optB88-vdW//rev-vdW-DF2 gives the reaction Cu(acac)2* + H* → Cu(acac)* + Hacac* on Al/Cu-terminated θ-CuAl2(101) (Hacac: acetylacetone (enol), acac: acetylacetonate) (remark: the same calculation in rev-vdW-DF2 missed its lab check; the path may rise further; the barrier may be far too high, as the path may not begin at the reactant's lowest pose; only an estimate, as no saddle converged) an activation energy E_a (reference: reactants adsorbed separately) of 1.44 eV.